First-principles data

Si₂N₂O (amorphous, surface groups per nm²: 1.7 NH₂, 3.4 OH, 3.4 NH), etch step (*O)Si(OH)3 + H2O(g) → *OH + Si(OH)4(g) (H2O breaking the last Si-O back bond; once the site has reacted with 2 H2O), at the Si that starts bonded to O at 1.62, O at 1.63, O at 1.63 and O at 1.68 Å, whose 1.68 Å bond breaks, 1.18 nm² cell by HSE06-D3(BJ)//r2SCAN+rVV10 (remark: not checked against measurements; one patch of a glass that a learned potential made; one site of one small amorphous model; the surface is metastable, as it has a lower form) → reactant adsorption energy (negative if bound) -0.64 eV
Si0.5Ge0.5(100)-(2×1), with one H on each dimer atom, etch step Cl2(g) → Cl (on the site's neighbour Ge) + Cl (on the site's own Si), with the surface's Si-Ge parted (the first reaction of Cl2 near the Si-Si back bond of (*Ge)(*GeH)(*Si)SiH), at a site with one Si that starts bonded to H at 1.49, Si at 2.36, Ge at 2.40 and Ge at 2.45 Å, 1.22 nm² cell by r2SCAN+rVV10 (remark: not checked against measurements; one random arrangement of the alloy) → reactant adsorption energy (negative if bound) -0.27 eV, product energy relative to the separated reactants -3.27 eV
Si(100)-(2×1), with one H on each dimer atom, etch step Br2(g) → Br (on a further Si) + Br (on a further Si), with the surface's Si-Si parted, and Si-H formed (the first reaction of Br2 near the Si-Si back bond of (*Si)SiBr3; once the site has reacted with 2 HBr), 1.18 nm² cell by rev-vdW-DF2//r2SCAN+rVV10 (remark: not checked against measurements) → reactant adsorption energy (negative if bound) -0.41 eV, product energy relative to the separated reactants -0.75 eV
(0001) surface of α-Al₂O₃, hydroxylated with 15.3 bridging OH per nm², reaction O-H* + SiF4 → O-SiF3* + HF (first ligand exchange), 1.37 nm² cell by HSE06-D3(BJ)//r2SCAN+rVV10 (remark: not checked against measurements; includes a rearrangement of the surface) → reactant adsorption energy (negative if bound) -0.84 eV
low-cristobalite SiO₂(101) carrying 4.9 single (Q³) SiOH groups per 100 Å², reaction O-Ge(OEt)3* + Te(SiMe3)2 → O-Ge(OEt)2(Te(SiMe3))* + SiMe3(OEt) (ligand swap with a co-reactant; following O-H* + Ge(OEt)4 → O-Ge(OEt)3* + EtOH; the grafted Ge is bonded to one O of the surface), 1.63 nm² cell by HSE06-D3(BJ)//r2SCAN+rVV10 (remark: not checked against measurements) → reactant adsorption energy (negative if bound) -0.79 eV, energy of the separated products relative to the separated reactants -0.78 eV, ΔE from infinitely separated reactants to infinitely separated products for the best of the sites tested -0.98 eV, reaction energy ΔE from non-interacting reactants to adsorbed products, desorption not included -1.47 eV, desorption energy of the gaseous byproduct 0.70 eV
NH₂/NH-terminated β-Si₃N₄(0001) (6.0 and 6.0 nm⁻², respectively), reaction N-Si(NCO)3* + NH3 → N-Si(NCO)2(NH2)* + HNCO (co-reactant's ligand exchange; following N-H* + Si(NCO)4 → N-Si(NCO)3* + HNCO; the grafted Si is bonded to one NH of the surface), 1.50 nm² cell by rev-vdW-DF2//r2SCAN+rVV10 (remark: not checked against measurements) → reactant adsorption energy (negative if bound) -0.31 eV, ΔE from infinitely separated reactants to infinitely separated products for the best of the sites tested 0.30 eV
(2×1)-reconstructed Ge(100) surface with each dimer atom capped by a single H, etch step (*Ge)2(*GeH)Ge• + CF3I(g) → (*Ge)2(*GeH)GeI + CF3(g) (the dangling bond taking I from CF3I), 1.28 nm² cell by rev-vdW-DF2//r2SCAN+rVV10 (remark: not checked against measurements) → reactant adsorption energy (negative if bound) -0.49 eV, energy of the separated products relative to the separated reactants -0.24 eV, adsorbed product complex energy with respect to the isolated reactants -0.40 eV, desorption energy E_des of the volatile product 0.16 eV
hydroxylated monoclinic HfO₂(1̄11) with 2.3 terminal and 2.3 bridging OH/nm², reaction Ru(dmbd)(CO)3 → Ru(dmbd)(CO)2* + CO (neutral ligand's displacement; dmbd = 2,3-dimethylbutadiene), 1.31 nm² cell by ωB97M-V//r2SCAN+rVV10 (remark: not checked against measurements) → adsorption energy before reaction (negative if bound) -1.11 eV, overall reaction energy, from separated reactants to separated products 0.02 eV, E_rxn at the most stable site found (separated products vs. separated reactants) -0.09 eV, product-complex energy relative to the separated reactants (products adsorbed, not yet desorbed) -0.10 eV, desorption energy E_des (gaseous product) 0.12 eV